Simulation summary

| Crystal | Space group | System | Theory | Result |
|---|---|---|---|---|
| rhombohedral TiBaO₃ | - | Ta_Ti center | r2SCAN meta-GGA | nearest-neighbour distance d_NN of Ta (neighbour: O), charge 0 1.97 Å; Ta dopant offset from the lattice site at q = 0 0.12 Å |
| Al₂MgO₄ spinel | Fd3̄m, No. 227 | Taᵢ center | DD-RSH-CAM | nearest-neighbour distance d_NN of Ta (neighbour: O), charge -1 1.87 Å; nearest-neighbour distance d_NN of Ta (neighbour: O), charge -2 1.99 Å; nearest-neighbour distance d_NN of Ta (neighbour: O), charge -3 2.20 Å |